Computed values

formula  symmetry  functional  calculated electronic band gap [eV]
YInW2O8  No. 164  r2SCAN  3.94